r2SCAN+D4 run on HS2O3Cl3 in P1, No. 1 finished: magnetic moment = 0.00 μB per atom
r2SCAN meta-GGA run on K4Si5 in I4 finished: magnetic moment = 0.00 μB per atom
r2SCAN meta-GGA run on IrMnNi2O6 in R3, No. 146 finished: magnetic moment = 0.00 μB per atom
r2SCAN+rVV10 run on Pt2NiCo in P4/mmm, No. 123 finished: magnetic moment = 0.95 μB per atom
DFT (PBE) run on KCs3Te in Pm-3m, No. 221 finished: magnetic moment = 0.00 μB per atom
r2SCAN meta-GGA run on Pb3PdBa in I4mm, No. 107 finished: magnetic moment = 0.00 μB per atom
r2SCAN meta-GGA run on ReYSi in P-62m, No. 189 finished: magnetic moment = 0.21 μB per atom
r2SCAN meta-GGA run on Pd2RbSb2 in I4/mmm, No. 139 finished: magnetic moment = 0.00 μB per atom
r2SCAN meta-GGA run on Ag3CsS2 in R-3m, No. 166 finished: magnetic moment = 0.00 μB per atom
DFT (PBE) run on CsBrF6 in R-3m finished: magnetic moment = 0.00 μB per atom
r2SCAN meta-GGA run on titanium(III) oxide in C2/m, No. 12 (remark: the magnetic order is undecided) finished: magnetic moment = 0.13 μB per atom
HSE06 hybrid DFT run on K2SiP2 in Ibam, No. 72 finished: magnetic moment = 0.00 μB per atom
r2SCAN meta-GGA run on Na2LiLuI6 in C2 finished: magnetic moment = 0.00 μB per atom
r2SCAN meta-GGA run on TiRh3 in Pm-3m finished: magnetic moment = 0.00 μB per atom
r2SCAN meta-GGA run on TcO(SO4)·H2O in C2, No. 5 finished: magnetic moment = 0.00 μB per atom
r2SCAN meta-GGA run on sodium hexafluorotitanate in P321, No. 150 finished: magnetic moment = 0.00 μB per atom
r2SCAN meta-GGA run on Nb2AuAcO7 in P4/mmm, No. 123 finished: magnetic moment = 0.00 μB per atom
r2SCAN+U run on Ni13Li5O18 in C2/m, No. 12 (remark: the magnetic order is undecided) finished: magnetic moment = 0.14 μB per atom
DFT (PBE) run on scandium aluminate in R-3, No. 148 finished: magnetic moment = 0.00 μB per atom
HSE06 hybrid DFT run on MnOF in P41212, No. 92 finished: magnetic moment = 0.00 μB per atom
HSE06 hybrid DFT run on Ba2MgBiSb in Cmc21 finished: magnetic moment = 0.00 μB per atom
r2SCAN+rVV10 run on BaCsCl3 in P4/nmm, No. 129 finished: magnetic moment = 0.00 μB per atom
r2SCAN meta-GGA run on Al2AgLa in Cmcm, No. 63 finished: magnetic moment = 0.00 μB per atom
HSE06 hybrid DFT run on BaLiSF in Cmcm, No. 63 finished: magnetic moment = 0.00 μB per atom
HSE06 hybrid DFT run on ZnBaOTe in P3m1, No. 156 finished: magnetic moment = 0.00 μB per atom
r2SCAN meta-GGA run on CsLiCdSe2 in P42/mmc finished: magnetic moment = 0.00 μB per atom
r2SCAN meta-GGA run on Ca2PF in Pnma, No. 62 finished: magnetic moment = 0.00 μB per atom
r2SCAN+U run on Fe5K2O10 in R3, No. 146 finished: magnetic moment = 0.00 μB per atom
r2SCAN+U+rVV10 run on Mn2Li11Cl15 in Immm, No. 71 finished: magnetic moment = 0.00 μB per atom
r2SCAN+U run on Tc2V3F15 in P1, No. 1 finished: magnetic moment = 0.10 μB per atom
r2SCAN meta-GGA run on MoWV in Fmm2, No. 42 finished: magnetic moment = 0.00 μB per atom
r2SCAN+rVV10 run on AlH3TeO6 in P1, No. 1 finished: magnetic moment = 0.00 μB per atom